Simulation summary

Compound; Space group; Case; Theory; Magnetic moment [μB per atom]
GdYBr6; -; sheet, +1% biaxial strain in its plane; DFT-HSE06; 0.88
AlVO₃; R32; -; DFT-PBEsol; 0.40